| Formula | Space group | Method | E_hull [meV/atom] | Mass per unit volume [g/cm^3] |
|---|---|---|---|---|
| Ni2O8P2Sr | R-3, no. 148 | r2SCAN+U | 0.0 | 4.50 |